DFT results

Calculations on AuCu5Sn6 in P-3m1 with r²SCAN yield a lattice constant a of 4.173 Å and a lattice constant c of 15.39 Å.
Calculations on Sn(Ga) (site 4 of 6) in Ga₆N₃As₂Sb in No. 8 (1 out of 18) with GGA-PBEsol yield a lattice constant a of 11.94 Å, a lattice constant b of 3.627 Å, a lattice constant c of 10.59 Å, a mean distance from the doped site to its 2 nearest neighbours of 2.457 Å and a change in volume per atom of 1.862 %.
Calculations on S(Te) in Cd₄Se₃Te in No. 38 (1 out of 4) with r²SCAN yield a lattice constant a of 4.385 Å, a lattice constant b of 8.766 Å, a lattice constant c of 12.38 Å, a mean distance from the doped site to its 4 nearest neighbours of 2.555 Å and a change in volume per atom of -2.120 %.
With r²SCAN, we obtain for Sn₂Si₅C₆Ge in No. 160 a lattice constant a of 3.299 Å and a lattice constant c of 58.54 Å.